crystal  case  method  remark  result
interstitial Ru in amorphous La2O3  q = 0, ensemble mean over amorphous models, lowest-energy site in each  r²SCAN  not checked against measurements; a learned potential made the glass; the glass settled further in some cells  heat of solution relative to bulk Ru 2.16 eV; incorporation energy relative to an isolated Ru atom -4.11 eV
H-terminated Si0.5Ge0.5(001)-(2×1), pseudomorphically strained to Si (−2.0%)  reaction Si3H8(g) + H* → SiH3* + Si2H6(g) (exchange with a surface group; the molecule's Si atom gives one of its own H atoms to the leaving group, and takes the surface's) at a surface Si atom, lateral cell area of 2.36 nm²  RPBE//r²SCAN+rVV10  not checked against measurements; a higher saddle may lie on the way; one random arrangement of the alloy  activation barrier relative to the adsorbed state 1.43 eV; ΔE_TS with reactants at infinite separation as reference 1.88 eV; reverse barrier height with respect to the products in their adsorbed state 1.72 eV; maximum uphill energy along the full pathway through desorption, from any state to any later one 1.88 eV
non-crystalline In–Ga–Zn oxide with [In]:[Ga]:[Zn] = 1:3:2  O atom (bonded to 1 In, 2 Ga and 1 Zn; 2.74 Å from the defect) at interstitial H (charge -1; as a hydroxyl; nearest metals Zn at 2.4 Å, Zn at 2.5 Å, Ga at 2.5 Å, Zn at 2.8 Å and In at 3.1 Å)  r²SCAN  such values missed their lab check; a learned potential made the glass; metals trap two of the electrons, and in HSE06 such forms are almost never as stable as charge +1; includes a lasting rearrangement of the glass  oxygen-17 quadrupolar coupling C_Q -2.85 MHz; quadrupolar asymmetry parameter η_Q 0.68
HfO2 (hafnium dioxide)  oxygen recoil atom, monoclinic baddeleyite structure, axes a < b < c, β = 99°, bonded to 3 Hf, 192-atom cell at 0 K, kicked along [-1 -0.35 0.36], 68° from pointing at a bonded neighbour, on a line that passes 0.8 Å from the Hf atom 3.5 Å ahead, one trajectory after a recoil of 35.7 eV  HSE06 on r²SCAN geometries  not checked against measurements  highest potential energy of any trajectory frame, referenced to the ideal crystal 24.42 eV